DFT-PBEsol predicts that Y<sub>2</sub>Fe<sub>2</sub>O<sub>3</sub>S<sub>3</sub> [P-4m2] has a density of states within about 0.2 eV of the Fermi level of 0.648 states/eV per atom, a spin polarisation near the Fermi level of -60.22 % and a largest spin moment on one atom of 1.689 μB. DFT-PBEsol predicts that Mg<sub>2</sub>Zn<sub>2</sub>STe<sub>3</sub> [Cm] has a formation energy of -0.7 eV per atom. PW91 gives trizinc diantimonide [Pn-3m] (at a pressure of 4 GPa) a calculated band gap of 0.0 eV. optB88-vdW predicts that SiGe [R-3m] (-0.75% isotropic strain within the (0001) plane) (remark: doubtful) has a mean electron effective mass of 0.05 electron masses. PET-OMat-S+D3(BJ) (machine-learned potential) gives GaAl<sub>4</sub>Sb<sub>5</sub> [R3m] a volume of 29 Å³ per atom. DFT-PBEsol gives RhCuAl [Fmmm] a density of 7.928 g/cm³, a mean distance to the nearest neighbour of 2.467 Å, a lattice constant a of 4.773 Å, a lattice constant b of 7.334 Å, a lattice constant c of 9.260 Å and a mean distance from the Rh site to its first shell of neighbours of 2.582 Å. DFT-PBE gives Mg2CdZnO4 [P3m1] a hole mass (harmonic mean over directions) of 1.114 m_e. GW (G₀W₀@PBE) gives tetragonal barium titanium oxide (+1% isotropic strain within the (110) plane) a calculated smallest direct gap of 3.832 eV. Experiment gives unstrained BaTiO3 (tetragonal, P4mm) a smallest direct gap of 3.05 eV (single crystal, 298 K, from k^2 extrapolation, optical absorption edge). DFT-PBE gives Fe2CoPd [P4/mmm] (+0.8% uniaxial strain along [100]) a volume of 13 Å³ per atom. DFT-PBEsol predicts that Ta<sub>2</sub>CrN<sub>3</sub> [P-62m] (at a pressure of 3 GPa) has a net magnetic moment of 0.2 μB per atom. DFT (LDA) gives TaPtSe<sub>4</sub> [C2/m] (at a pressure of 4 GPa) a density of states within about 0.2 eV of the Fermi level of 0.571 states/eV per atom. PBE+D3 predicts that Al<sub>4</sub>P<sub>2</sub>AsSb [Pmm2] (remark: without LO-TO splitting) has a highest zone-center phonon frequency of 400 cm⁻¹. DFT-PBE predicts that Ce<sub>2</sub>CoO<sub>4</sub> [I4/mmm] has a density of states within about 0.2 eV of the Fermi level of 1.143 states/eV per atom, a spin polarisation near the Fermi level of 79.50 % and a largest spin moment on one atom of 1.300 μB. HSE06@PBE gives a 2D slab of WMoTe<sub>4</sub> (uniaxial strain of -1.5% in the sheet plane, transverse to the shortest primitive vector) an electron affinity of 3.2 eV. SevenNet-0 (machine-learned potential) predicts that body-centered cubic aluminium has an energy relative to the hcp structure of 48.05 meV/atom. DFT-PBE predicts that Mg<sub>3</sub>ZnO<sub>4</sub> [C2/m] (+1% isotropic strain within the (001) plane) has a volume of 10 Å³ per atom.